Computed values

amorphous In-Ga-Zn oxide (In:Ga:Zn = 4:2:3), O atom (bonded to 1 In, 1 Ga and 1 Zn; to 2 In, 1 Ga and 1 Zn without the defect; 3.26 Å from the defect) at an O vacancy holding two H (charge 0; as two H on metals; the missing O was bonded to 4 In; nearest metals In at 2.1 Å, In at 2.2 Å, In at 2.6 Å, In at 2.6 Å and In at 3.3 Å) | LAK on r2SCAN geometries (remark: such values missed their lab check; a learned potential made the glass) | quadrupole coupling C_Q of ¹⁷O: 3.46 MHz
amorphous InGaZnO4 (cooled at 270 K/ps), In atom (with a share of the trapped electrons; neighbours O at 2.08, 2.10 and 2.23 Å; nearest metal Zn at 2.66 Å; 1.57 Å from the defect) at an O vacancy holding one H (charge -1; as H on metal; the missing O was bonded to 1 In and 3 Zn; nearest metals In at 1.6 Å, In at 1.8 Å, Zn at 2.0 Å, Zn at 3.6 Å and In at 3.9 Å) | HSE06 on r2SCAN geometries (remark: such values missed their lab check, which had only other elements; a learned potential made the glass; metals trap two of the electrons, and in HSE06 such forms are almost never as stable as charge +1; includes a lasting rearrangement of the glass) | quadrupole coupling C_Q of ¹¹⁵In: 346 MHz | field-gradient asymmetry η: 0.88
clean NiAl(110) surface, surface Al atom (bonded to 6 Ni and 2 Al, and to N of the adsorbate; 0.2 Å above the adsorbate-free surface's top heavy atom) beside intact adsorbed MeNH2, coverage 1.08 per nm² | r2SCAN on r2SCAN+rVV10 geometries | Bader charge of Al (ground state): 1.76 e | Bader charge of Al (with the core hole, counting its charge): 0.35 e
5-atom Pt nucleus on a Co(0001) substrate, lowest form found, unreacted with the surface | RPBE (remark: the same calculation in r2SCAN+rVV10 missed its lab check; a larger cell may hold a lower, longer shape) | binding energy per atom against isolated adatoms (positive if bound): 0.28 eV | energy to detach one atom as an isolated adatom: 0.40 eV | energy per atom relative to the bulk metal: 0.16 eV | binding energy per atom against free atoms (positive if bound): 4.67 eV | energy to split into adsorbed clusters of 3 and 2 atoms: 0.38 eV
clean TiN(100) surface, inhibitor layer of butanoic acid (bound by nPrCOOH → C4H7O2* + ½ H2), 1.78 nm² cell | optB88-vdW//r2SCAN+rVV10 (remark: r2SCAN+rVV10 missed its lab check on layers' densities and losses; its electronic state is in doubt) | reaction energy per added molecule (from 3.9 to 4.5 per nm²): -2.54 eV | reaction energy per added molecule (from 4.5 to 5 per nm²): -2.66 eV | reaction energy per added molecule (from 5 to 5.6 per nm²): -2.15 eV | reaction energy per added molecule (from 5.6 to 6.2 per nm²): 0.55 eV
FeSi-type RuSi, Tiᵢ defect, in the growth that favours it most, with chemical potentials relative to the elements of -1.73 eV for Ti | r2SCAN with HSE06 band edges (remark: an unsure finite-size correction; a lower state may be missing; the defect may not keep this charge in a larger cell; not checked against measurements) | formation energy with Fermi level at valence band top (charge +4): 6.11 eV | formation energy with Fermi level at valence band top (charge +3): 5.96 eV
Al(C2H5)Br2 adsorbed on Al-terminated γ-TiAl(110) | optB88-vdW//rev-vdW-DF2 (remark: the same calculation in rev-vdW-DF2 missed its lab check on binding energies) | harmonic free energy of adsorption at 10 Pa (200 °C): -0.50 eV | harmonic free energy of adsorption at 10 Pa (300 °C): -0.22 eV | harmonic free energy of adsorption at 10 Pa (400 °C): 0.05 eV
cubic TiC, W(Ti) defect | RPBE (remark: not checked against measurements) | isotropic principal value of the elastic dipole (positive if it expands the crystal): -0.4 eV
O_i in a-In-Ga-Zn-O (In:Ga:Zn = 1:4:1), at a site where it rests at charge 0 as a peroxide ion, with O bonded to Ga at 1.85 Å, and O bonded to Ga at 1.87 Å, Ga at 2.26 Å | HISS (remark: a learned potential made the glass; not checked against measurements, and a related check on crystals missed; one site in one model; includes a lasting rearrangement of the glass) | transition level below conduction band (0/-2): 1.86 eV | transition level above valence band (0/-2): 1.89 eV
gas-phase dissociative electron attachment e⁻ + MoMeCl2 → MoMeCl + Cl⁻ | r2SCAN-D4//ωB97X-D3(BJ) (remark: not checked against measurements) | thermochemical threshold energy at 0 K: 0.55 eV
adsorbate-free W(110), one impact of a neutral 25 eV Cl atom, incident along the normal, aimed at a point 0.1 Å from the highest W atom, on a line that passes 0.10 Å from W at the top and 1.48 Å from W 2.1 Å below the top, slab at 0 K | r2SCAN molecular dynamics (remark: not checked against measurements; one trajectory, not a mean) | number of the slab's bonds left broken: 0.00
the gas-phase dissociative ionization e⁻ + Ru(allyl)(CO) → Ru(CO)⁺ + allyl + 2 e⁻ | r2SCAN-D4//ωB97X-D3(BJ) (remark: not checked against measurements) | thermochemical threshold energy at 0 K: 10.58 eV